First-principles data

PW6B95-D3(BJ)//ωB97X-D3(BJ) predicts that the protonolysis reaction ScCl₃ + CH₃CH(CH₃)OH → Sc(CH₃CH(CH₃)O)Cl₂ + HCl in the gas phase (remark: the same calculation in ωB97M-V missed its lab check on transition metals' reaction enthalpies) has a ΔH_rxn at 298 K of 8.5 kJ/mol.
DFT-HSE06 predicts that C substituting for O (CO) in magnesium aluminate spinel has a ZPL for capture of a valence-band hole (initial charge state -1) of 4.08 eV, a reorganization energy for hole capture by the q = -1 defect of 1.25 eV, a ⟨ħω⟩ (h⁺ capture, initial q = -1) of 78 meV, a S (Huang–Rhys, lower bound) for h⁺ capture at q = -1 of 16.1, a classical barrier for nonradiative hole capture in charge state -1 of 1.60 eV and a PL band maximum ħω_max for radiative capture of a VBM hole in charge state -1 of 2.83 eV.
DFT-HSE06 gives a C vacancy near the interface of SiO2 on 4H-SiC(11-20) (distance to interface 2: 2.2 Å, within 4H-SiC, site coordination: 4 Si) (remark: one site in one model; the defect moves or rebonds away from this site; a charge may be bound only by the small cell; this method missed its lab check) a Fermi contact coupling of 29Si at the atom carrying the most spin, charge state -1 of -36.8 MHz.
HSE06 on r²SCAN geometries gives an O atom (bonded to 1 In and 2 Ga; 2.58 Å from the defect) at interstitial H (charge -1; as a hydroxyl; nearest metals Ga at 2.5 Å, In at 2.6 Å, Ga at 2.8 Å, In at 3.2 Å and In at 3.3 Å) in amorphous In-Ga oxide (In:Ga = 1:1) (remark: such values missed their lab check; a learned potential made the glass; metals trap two of the electrons, and in HSE06 such forms are almost never as stable as charge +1) a nuclear quadrupole coupling constant C_Q of ¹⁷O of 6.34 MHz.
rev-vdW-DF2 gives the transition state for diffusion of O into the Ir(111) surface (the most weakly bound atom of an adsorbed layer of 5.2 O atoms/nm² (3 per cell), with the others left on the surface, between its most stable site up to 2.15 Å deep and that 2.15 to 4.3 Å deep) a maximum displacement of a substrate atom due to all O atoms in the supercell of 1.09 Å and a host-lattice strain energy per cell due to all O atoms of 3.94 eV.
r²SCAN+rVV10 predicts that a lone Cu atom on a free-standing graphene sheet with a 555777-type double vacancy (at its adsorption site) has a QTAIM charge of Cu of 0.62 e, a Hirshfeld-partitioned spin magnetization on Cu of 0.00 Bohr magnetons, a M_tot of 0 Bohr magnetons and a shortest Cu-C distance of 2.12 Å.
rev-vdW-DF2 on r²SCAN+rVV10 geometries gives one N atom on free-standing monolayer h-BN with a single B vacancy (remark: r2SCAN+rVV10 missed the one such barrier measured; only between two bound sites, not for getting free; leaving the opening costs more; changing places with one of the sheet's atoms may be far easier; partly strain, at r2SCAN+rVV10's lattice constant) an activation energy for crossing the sheet from the site where it lands of 0.67 eV.
scalar-relativistic r²SCAN predicts that an isolated neutral Ti–Ga atom pair (lowest unrestricted SCF solution located) has a total spin squared ⟨S²⟩ at an interatomic distance of 0.25 Å of 3.76, a total spin squared ⟨S²⟩ at an interatomic distance of 0.3 Å of 3.77, a total spin squared ⟨S²⟩ at an interatomic distance of 0.35 Å of 3.77, a total spin squared ⟨S²⟩ at an interatomic distance of 0.4 Å of 0.75, a total spin squared ⟨S²⟩ at an interatomic distance of 0.45 Å of 3.77 and a total spin squared ⟨S²⟩ at an interatomic distance of 0.5 Å of 3.77.
r²SCAN+rVV10//rev-vdW-DF2 gives the formation of HI* and Al* from AlI* and H* on Mo(111) (remark: the same calculation in rev-vdW-DF2 missed its lab check; only an estimate, as no saddle converged) an Ea relative to separately adsorbed reactants of 2.36 eV.
HSE06 ΔSCF on r²SCAN+rVV10 geometries gives an O atom (bonded to O, and to Ga of the surface) of intact adsorbed O3 on amorphous InGaZnO₄ surface at a coverage of 6.9 OH per nm² (at a coverage of 0.86/nm²) (remark: its lab check passed, but had no case like this; one small patch, and a learned potential made the glass; the surface is metastable, as it has a lower form; a bond of the surface opens) an O 1s core-electron binding energy (CEBE) from the adsorbate-free substrate's vacuum level on a scale anchored to one measured line of 536.74 eV and a ΔBE(O 1s) vs. the substrate peak of 2.21 eV.
r²SCAN+rVV10 gives a surface Si atom (bonded to 3 N, and to O of the adsorbate; 1.4 Å below the adsorbate-free surface's top heavy atom) beside reacted CF3COOH (split into C2F3O2 (on Si) and H (on N)) on non-crystalline Si₃N₄ functionalized with NH₂ at 4.3 groups/nm² and NH at 4.3 groups/nm² (at a coverage of 0.86/nm²) (remark: one small patch, and a learned potential made the glass; the surface is metastable, as it has a lower form; other products may be lower) a d_min(Si–N) of 1.69 Å, a longest Si–N bond of 1.73 Å and a surface–adsorbate Si–O bond length of 1.73 Å.
LAK + Landauer transport gives the Σ3 (110) twist grain boundary in fcc Ag (remark: the same calculation in r2SCAN missed its lab check; a lower structure may exist) a specific resistance of 0.260 fΩ m², an average reflection probability R of 19.1 % and a Landauer G/A of 0.7338 ×10¹⁵ S/m².
DFT-HSE06 gives a-Ga₂O₃:Cl_i (site where it sits as a chloride ion in charge state -1, Cl bonded to two Ga atoms at 2.24 and 2.67 Å, EF at the CBM, relative to ½Cl₂) (remark: a learned potential made the glass; not checked against measurements; one site in one model) a defect formation energy E^f[X^q] for q = -1 of -1.15 eV.
ωB97M-V//r²SCAN+rVV10 predicts that the reaction Hf* + 4 F* + 3 Si(CH3)3(OCH3)(g) → Hf vacancy + HfF(OCH3)3(g) + 3 SiF(CH3)3(g) at a top Hf atom (originally bonded to already come out onto the surface, 6.3 Å from its site, and has 6 F) on fluorinated (1̄11)-oriented slab of monoclinic HfO₂ with 18.3 × 10¹⁴ fluorine atoms per cm² (1.31 nm² supercell with the surface rebuilt) (remark: r2SCAN+rVV10 missed its lab check on which materials etch; the surface has many rebuilt forms, and lower ones may exist; the surface is metastable, as it has a lower form) has a ΔE_overall per atom removed of 2.63 eV.
LDA on r²SCAN+rVV10 geometries gives a short-circuited metal-insulator-metal stack of Mo(110), monoclinic P21/c Hf₀.₅Zr₀.₅O₂(001) and Mo(110) (8 cation planes thick, ordered alloy, clamped to the polar phase's lattice, twofold axis a along the polar phase's long axis, bcc Mo strained to fit the film, abrupt single-domain model) (remark: not checked against measurements) an energy relative to the same capacitor with the film in the polar phase of -11 meV per formula unit and a part of the energy relative to the polar capacitor that comes from the two interfaces and the field of 0.29 J/m².
r²SCAN on r²SCAN+rVV10 geometries predicts that a free-standing (-111) film of 5 cation layers cut from monoclinic (P21/c) ZrO2 (at -3% biaxial strain, bare) (remark: not checked against measurements) has a specific surface energy (mean of both faces, relative to the equally strained crystal) of 1.03 J/m2, an E − E_bulk(monoclinic P21/c, unstrained) of 370.0 meV per cation, a ΔE_bulk of the parent crystal at the same strain vs. the strain-free m-phase (P21/c) of 102.5 meV per cation and an absolute value of the vacuum-level discontinuity across the film of 0.00 eV.